| Compound | Symmetry | System | Method | Ionization potential [eV] |
|---|---|---|---|---|
| RaS2 (radium sulfide) | C2/c, No. 15 | (010) slab, 9.6 Å film | optB86b-vdW | 4.4 |
| (010)-oriented In3Al2N2P3 surface | Imm2, No. 44 | 7.7 Å film | TASK | 4.9 |
| (11-20)-oriented ordered Ga1.5Al0.5NP surface | R3m, No. 160 | 8.8 Å film | DFT (PBEsol) | 5.1 |
| (11-20)-oriented RbScGeBr6 surface | P312, No. 149 | 7.0 Å film | DFT (PBEsol) | 6.5 |
| (110)-oriented CoAsO4 surface | Imma, No. 74 | 10.0 Å film | DFT-LDA | 6.3 |
| ZrTiGe2O8 | Cmm2 | (010) surface, 9.8 Å film | r2SCAN meta-GGA | 7.4 |
| NaLiZnO2 (sodium lithium zinc oxide) | C2/m, No. 12 | (100) slab, 10.5 Å film | HSE06 hybrid DFT | 5.0 |
| LiRhSe2 (lithium rhodium selenide) | P-3m1, No. 164 | (10-10) slab, 13.0 Å film | MS2 | 5.5 |
| (10-11)-oriented yttrium scandate surface | R-3, No. 148 | 13.6 Å film | r2SCAN meta-GGA | 4.9 |
| Si3Ge2Sn | I-4m2 | (100) surface, 8.0 Å film, hydrogen-capped | DFT-LDA | 4.5 |
| (100)-oriented Rb2CdCl2Br2 surface | I4/mmm, No. 139 | 10.4 Å film | r2SCAN+D4 | 6.3 |
| SrY2Te4 (strontium yttrium telluride) | Cmcm, No. 63 | (110) slab, 8.3 Å film | EV93 | 5.0 |